wurtzite GaP (space group P63mc), Te substituting for Ga, 1 in 18
functional: WC
remark: doubtful
net spin magnetisation per cell: 0.251 Bohr magnetons
largest on-site spin moment: 0.034 Bohr magnetons

B<sub>3</sub>Si (space group Imma, no. 74), Tl<sub>Si</sub> (site 1 of 2), 1 out of 16
functional: SOGGA
remark: doubtful: the moment doesn't fit the electron count, so bands are partly filled on this k-mesh
net spin magnetisation per cell: 0.885 Bohr magnetons
largest on-site spin moment: 0.146 Bohr magnetons

perovskite ZnGeO<sub>3</sub> (space group Pnma, no. 62), P<sub>O</sub> (4-fold site), 1 out of 24
functional: PBEsol
net spin magnetisation per cell: 1 Bohr magnetons
largest on-site spin moment: 0.300 Bohr magnetons

thortveitite-type Sc<sub>2</sub>Ge<sub>2</sub>O<sub>7</sub>, vanadium-on-Ge substitution, 1 out of 6
functional: r2SCAN
net spin magnetisation per cell: 1 Bohr magnetons
largest on-site spin moment: 0.777 Bohr magnetons

HgC<sub>4</sub>N<sub>2</sub>H<sub>4</sub>Br<sub>2</sub> (space group C2/m, no. 12), neutral V<sub>Br</sub>, supercell size: 26 atoms
functional: r²SCAN+D4
net spin magnetisation per cell: 1 Bohr magnetons
largest on-site spin moment: 0.359 Bohr magnetons

Y<sub>4</sub>N<sub>2</sub>STe<sub>2</sub> (space group C2/m, no. 12), neutral V<sub>Te</sub>, supercell size: 27 atoms
functional: r2SCAN
remark: doubtful: the moment doesn't fit the electron count, so bands are partly filled on this k-mesh
net spin magnetisation per cell: 0.667 Bohr magnetons
largest on-site spin moment: 0.032 Bohr magnetons

cubic CuCr<sub>2</sub>O<sub>4</sub>, neutral V<sub>O</sub>, supercell size: 28 atoms
functional: HSE06
remark: doubtful
net spin magnetisation per cell: 22 Bohr magnetons
largest on-site spin moment: 3.023 Bohr magnetons

HgZn5S6 (space group P3m1), Cl substituting for S (site 5 of 6), 1 in 24
functional: PBEsol
remark: doubtful
net spin magnetisation per cell: 0.455 Bohr magnetons
largest on-site spin moment: 0.018 Bohr magnetons